We ran ωB97M-V/SMD//B3LYP-D4 on the aqueous cleavage of the Si-N bond of Si(NHSiH3)3-NH2 (a cluster model of silicon nitride) by NH3 (3 further explicit waters, etchant at 1 mol/L, associative path) (remark: this method missed its lab check; ωB97M-V's Si-N barriers are far below those from measured etch rates) and found that its in vacuo electronic energy contribution to the free energy of activation at 25 °C is 21.6 kJ mol⁻¹, its implicit solvation contribution to the free energy barrier at 25 °C is -26.2 kJ mol⁻¹, its ΔZPVE term in ΔG‡ (25 °C) is 11.9 kJ mol⁻¹, its thermal enthalpy contribution to ΔG‡ at 25 °C is -8.9 kJ mol⁻¹ and its entropy term (-TΔS) of the free energy barrier at 25 °C is 74.6 kJ mol⁻¹. When Y-O bond breaking by H2O2(aq), without O-O scission, in Y2O3 modeled as an YCl2(H2O)-OY(OH)2(H2O) cluster (3 additional explicit waters, etchant concentration 1 mol/L, via initial coordination of the entering group to the metal) is calculated with ωB97M-V/SMD//B3LYP-D4 (remark: this method missed its lab check; the metal has fewer neighbors than in many solids, so may react far more easily than its film; the metal may hold too few waters; ωB97M-V's barriers on metals are below measured ones; forms with a further bridge, which can be much lower, were left out), the in vacuo electronic energy contribution to the free energy of activation at 25 °C is 55.6 kJ mol⁻¹, the implicit solvation contribution to the free energy barrier at 25 °C is -9.8 kJ mol⁻¹, the ΔZPVE term in ΔG‡ (25 °C) is -5.0 kJ mol⁻¹, the thermal enthalpy contribution to ΔG‡ at 25 °C is -6.6 kJ mol⁻¹ and the entropy term (-TΔS) of the free energy barrier at 25 °C is 15.6 kJ mol⁻¹. We ran ωB97M-V/SMD//B3LYP-D4 on rupture of the Al-N linkage in the Al(NH2)2(NH3)-NHAl(NH2)2(NH3) cluster (a model of AlN) by H2O2 with its O-O bond intact, in water (3 additional explicit waters, etchant concentration 1 mol/L, via initial coordination of the entering group to the metal) (remark: this method missed its lab check; the metal has fewer neighbors than in many solids, so may react far more easily than its film; the metal may hold too few waters; ωB97M-V's barriers on metals are below measured ones; forms with a further bridge, which can be much lower, were left out) and found that its in vacuo electronic energy contribution to the free energy of activation at 25 °C is 47.9 kJ mol⁻¹, its implicit solvation contribution to the free energy barrier at 25 °C is 24.0 kJ mol⁻¹, its ΔZPVE term in ΔG‡ (25 °C) is -14.5 kJ mol⁻¹, its thermal enthalpy contribution to ΔG‡ at 25 °C is 2.3 kJ mol⁻¹ and its entropy term (-TΔS) of the free energy barrier at 25 °C is -6.6 kJ mol⁻¹. We ran ωB97M-V/SMD//B3LYP-D4 on acid hydrolysis of the Ge–Si bond in the SiGe cluster model Ge(OH)3-SiH3 by aqueous H3O⁺ (3 extra explicit H2O, [etchant] = 1 M, dissociative mechanism) (remark: this method missed its lab check; probably too high, as the hydronium must stay beside the bond; ωB97M-V's barriers for Ge and SiGe are far above those from measured etch rates) and found that its in vacuo electronic energy contribution to the free energy of activation at 25 °C is 102.8 kJ mol⁻¹, its implicit solvation contribution to the free energy barrier at 25 °C is 67.7 kJ mol⁻¹, its ΔZPVE term in ΔG‡ (25 °C) is 2.3 kJ mol⁻¹, its thermal enthalpy contribution to ΔG‡ at 25 °C is -4.9 kJ mol⁻¹ and its entropy term (-TΔS) of the free energy barrier at 25 °C is 64.0 kJ mol⁻¹. We ran ωB97M-V/SMD//B3LYP-D4 on the aqueous Ga–O cleavage reaction between NH2OH (reacting at its O site) and Ga(OH)2(H2O)-OGa(OH)2(H2O) (a molecular model of Ga2O3) (3 additional explicit waters, etchant concentration 1 mol/L, via initial coordination of the entering group to the metal) (remark: this method missed its lab check; the metal has fewer neighbors than in many solids, so may react far more easily than its film; the metal may hold too few waters; ωB97M-V's barriers on metals are below measured ones; forms with a further bridge, which can be much lower, were left out) and found that its in vacuo electronic energy contribution to the free energy of activation at 25 °C is 30.8 kJ mol⁻¹, its implicit solvation contribution to the free energy barrier at 25 °C is 0.7 kJ mol⁻¹, its ΔZPVE term in ΔG‡ (25 °C) is -3.3 kJ mol⁻¹, its thermal enthalpy contribution to ΔG‡ at 25 °C is -2.0 kJ mol⁻¹ and its entropy term (-TΔS) of the free energy barrier at 25 °C is 3.7 kJ mol⁻¹. We ran ωB97M-V/SMD//B3LYP-D4 on the aqueous cleavage of the Si-O bond of Si(OH)-O at a corner of the cage Si4O6, whose other corners bear H (a cluster model of SiO2) by H3PO4 (3 further explicit waters, etchant at 1 mol/L, associative path) (remark: this method missed its lab check) and found that its in vacuo electronic energy contribution to the free energy of activation at 25 °C is -48.2 kJ mol⁻¹, its implicit solvation contribution to the free energy barrier at 25 °C is 40.1 kJ mol⁻¹, its ΔZPVE term in ΔG‡ (25 °C) is 5.5 kJ mol⁻¹, its thermal enthalpy contribution to ΔG‡ at 25 °C is -4.2 kJ mol⁻¹ and its entropy term (-TΔS) of the free energy barrier at 25 °C is 65.0 kJ mol⁻¹. When the aqueous Si(SiH3)3–Cl + F⁻ reaction (Si–Cl scission, cluster model of Si after halogen etching) (extra explicit waters: 2, etchant: 1 M, mechanism: associative) is calculated with ωB97M-V/SMD//B3LYP-D4 (remark: this method missed its lab check; rough, as its top isn't a saddle), the in vacuo electronic energy contribution to the free energy of activation at 25 °C is -99.5 kJ mol⁻¹, the implicit solvation contribution to the free energy barrier at 25 °C is 67.5 kJ mol⁻¹, the ΔZPVE term in ΔG‡ (25 °C) is 7.9 kJ mol⁻¹, the thermal enthalpy contribution to ΔG‡ at 25 °C is 1.5 kJ mol⁻¹ and the entropy term (-TΔS) of the free energy barrier at 25 °C is 47.8 kJ mol⁻¹. We ran ωB97M-V/SMD//B3LYP-D4 on the breaking of the Zr-O bond in a cluster model of ZrO2, Zr(OH)3-OZr(OH)3, on reaction with HF2⁻ in the aqueous phase (no added explicit water, 1 mol L⁻¹ etchant, pathway initiated by coordination of the incoming group at the metal) (remark: this method missed its lab check; the metal has fewer neighbors than in many solids, so may react far more easily than its film; the metal may hold too few waters; with so few waters the barrier may be far off; ωB97M-V's barriers on metals are below measured ones; forms with a further bridge, which can be much lower, were left out) and found that its in vacuo electronic energy contribution to the free energy of activation at 25 °C is 64.0 kJ mol⁻¹, its implicit solvation contribution to the free energy barrier at 25 °C is 7.6 kJ mol⁻¹, its ΔZPVE term in ΔG‡ (25 °C) is -5.6 kJ mol⁻¹, its thermal enthalpy contribution to ΔG‡ at 25 °C is -2.2 kJ mol⁻¹ and its entropy term (-TΔS) of the free energy barrier at 25 °C is 4.6 kJ mol⁻¹. When the aqueous oxidation of the Si-Ge bond of SiH3-GeH3 (a cluster model of SiGe) by H2SO5 (3 further explicit waters, etchant at 1 mol/L, its parts already together, one-step oxidation) is calculated with ωB97M-V/SMD//B3LYP-D4 (remark: this method missed its lab check; ωB97M-V's barriers for Ge and SiGe are far above those from measured etch rates), the in vacuo electronic energy contribution to the free energy of activation at 25 °C is 192.9 kJ mol⁻¹, the implicit solvation contribution to the free energy barrier at 25 °C is -102.9 kJ mol⁻¹, the ΔZPVE term in ΔG‡ (25 °C) is -4.6 kJ mol⁻¹, the thermal enthalpy contribution to ΔG‡ at 25 °C is 0.5 kJ mol⁻¹ and the entropy term (-TΔS) of the free energy barrier at 25 °C is 47.8 kJ mol⁻¹. We ran ωB97M-V/SMD//B3LYP-D4 on the aqueous cleavage of the Si-Si bond of SiH(OH)-SiH2 in the ring SiH(OH)(SiH2)5 (a cluster model of amorphous silicon) by OH⁻ (3 further explicit waters, etchant at 1 mol/L, associative path) (remark: this method missed its lab check) and found that its in vacuo electronic energy contribution to the free energy of activation at 25 °C is 26.8 kJ mol⁻¹, its implicit solvation contribution to the free energy barrier at 25 °C is 20.8 kJ mol⁻¹, its ΔZPVE term in ΔG‡ (25 °C) is 0.4 kJ mol⁻¹, its thermal enthalpy contribution to ΔG‡ at 25 °C is -4.5 kJ mol⁻¹ and its entropy term (-TΔS) of the free energy barrier at 25 °C is 10.4 kJ mol⁻¹. When the aqueous cleavage of the Si-O bond of Si(OH)F2-OH by HF with H3O⁺ (3 further explicit waters, etchant at 1 mol/L, its parts already together, associative path) is calculated with ωB97M-V/SMD//B3LYP-D4 (remark: this method missed its lab check), the in vacuo electronic energy contribution to the free energy of activation at 25 °C is 13.7 kJ mol⁻¹ and the implicit solvation contribution to the free energy barrier at 25 °C is -35.4 kJ mol⁻¹. We ran ωB97M-V/SMD//B3LYP-D4 on the breaking of the Al-N bond in a cluster model of AlN, Al(OH)F(H2O)-NHAl(OH)2(H2O), on reaction with HF2⁻ in the aqueous phase (3 additional explicit waters, etchant concentration 1 mol/L, via initial coordination of the entering group to the metal) (remark: this method missed its lab check; rough, as its top isn't a saddle; the metal has fewer neighbors than in many solids, so may react far more easily than its film; the metal may hold too few waters; ωB97M-V's barriers on metals are below measured ones; forms with a further bridge, which can be much lower, were left out) and found that its in vacuo electronic energy contribution to the free energy of activation at 25 °C is 19.1 kJ mol⁻¹, its implicit solvation contribution to the free energy barrier at 25 °C is 45.2 kJ mol⁻¹, its ΔZPVE term in ΔG‡ (25 °C) is -14.4 kJ mol⁻¹, its thermal enthalpy contribution to ΔG‡ at 25 °C is 2.5 kJ mol⁻¹ and its entropy term (-TΔS) of the free energy barrier at 25 °C is -7.9 kJ mol⁻¹. We ran ωB97M-V/SMD//B3LYP-D4 on the Si-Cl cleavage reaction between the HF2⁻ anion and halogen-etched silicon in aqueous media (cluster model: Si(SiH3)3-Cl) (extra explicit waters: 4, etchant: 1 M, mechanism: associative) (remark: this method missed its lab check; rough, as its top isn't a saddle) and found that its in vacuo electronic energy contribution to the free energy of activation at 25 °C is -102.8 kJ mol⁻¹, its implicit solvation contribution to the free energy barrier at 25 °C is 65.3 kJ mol⁻¹, its ΔZPVE term in ΔG‡ (25 °C) is 7.6 kJ mol⁻¹, its thermal enthalpy contribution to ΔG‡ at 25 °C is 2.0 kJ mol⁻¹ and its entropy term (-TΔS) of the free energy barrier at 25 °C is 48.5 kJ mol⁻¹. When the Si–H bond of the SiGe model cluster SiH(GeH3)2–H oxidized by aqueous H2O2 in the presence of F⁻ (3 extra waters included explicitly, relative to the preassociated etchant at 1 M, multistep oxidation path) is calculated with ωB97M-V/SMD//B3LYP-D4 (remark: this method missed its lab check), the in vacuo electronic energy contribution to the free energy of activation at 25 °C is 17.1 kJ mol⁻¹, the implicit solvation contribution to the free energy barrier at 25 °C is 74.4 kJ mol⁻¹, the ΔZPVE term in ΔG‡ (25 °C) is -9.1 kJ mol⁻¹, the thermal enthalpy contribution to ΔG‡ at 25 °C is 1.5 kJ mol⁻¹ and the entropy term (-TΔS) of the free energy barrier at 25 °C is 48.0 kJ mol⁻¹.